First-principles data

WPd$_{4}$ (R$\bar{3}$m), point defect Ag$_\text{Pd}$ (next to 12 Pd), on 1 of 28 sublattice sites | r²SCAN | DOS within ~0.4 eV of E$_{F}$: 0.997 states/eV per atom
HfSn$_{2}$S$_{3}$Se$_{3}$, point defect Pb$_\text{Sn}$ (next to 4 S and 2 Se) in a sheet, 16.7% Pb substitution | HSE06 | ionisation energy: 6.64 eV
Cu$_{3}$Sn (I4/mmm) | PBEsol | calculated E$_{gap}$: 0.00 eV; vs experiment: Cu3Sn (phase not stated): band gap 0 eV (a metal, no gap)
Sr$_{2}$Ag$_{3}$ZnAl$_{4}$ (P$\bar{4}$m2), point defect Pb$_\text{Al}$ (site 1 of 3), 25% Pb substitution | r2SCAN-L | DOS within ~0.4 eV of E$_{F}$: 0.451 states/eV per atom